Calculated properties

Within PBEsol on r2SCAN geometries, beryllium diffusing by the vacancy mechanism in Ni₂Al₃ in No. 164 (on Al's site, paired with a vacancy of Al) (remark: not checked against measurements; an upper bound; activation energies built on it missed their lab check) is found to have an activation energy for migration within the (001) plane of 0.97 eV, an upper limit on the migration energy for diffusion in all three dimensions of 1.12 eV and an E_saddle,max (solute hops) − E_min (solute–vacancy pair) of 0.97 eV.

An O atom (neighbours Ga at 1.84 Å (which has 3 O), Ga at 1.84 Å (4 O), Ga at 1.92 Å (5 O); 3.07 Å from the defect) at an O vacancy (charge +1; the missing O was bonded to 2 Ga and 1 Zn; nearest metals Ga at 1.6 Å, Ga at 2.0 Å, Zn at 2.4 Å, Zn at 3.1 Å and Zn at 3.2 Å) in amorphous Ga-Zn oxide (Ga:Zn = 1:1) was studied in HSE06 on r2SCAN geometries (remark: not checked against measurements; a learned potential made the glass; this form is never the stable one in HSE06), where its ¹⁷O isotropic hyperfine coupling constant equals -47.1 MHz, its principal ¹⁷O HFCC (smallest in magnitude) equals -34.7 MHz, its intermediate-magnitude ¹⁷O A-tensor principal component equals -35.5 MHz and its principal value of A(¹⁷O) with the largest magnitude equals -71.3 MHz.

Within PBEsol ΔSCF on r2SCAN+rVV10 geometries, a surface Ti atom (bonded to 5 N and H, and to B of the adsorbate; 0.1 Å below the adsorbate-free surface's top heavy atom) beside the adsorbed product of the step BH3 → BH2* + H* on pristine TiN (100) facet (coverage 0.86 per nm²) (remark: its lab check passed, but had no case like this; the product may have lower forms) is found to have a Ti 2p3/2 CLS relative to the substrate component of 0.10 eV.

the aqueous cleavage of the Si-N bond of Si(NH2)F2-NHSiH3 (a cluster model of silicon nitride) by OH⁻ with N(CH3)4⁺ (3 further explicit waters, etchant at 1 mol/L, its parts already together, associative path) was studied in ωB97M-V/SMD//B3LYP-D4 (remark: this method missed its lab check; the vibrations don't confirm a saddle), where its ΔE_elec of TS1 (Si–O formation, H transfer) vs. separated reactants equals -35.7 kJ mol⁻¹.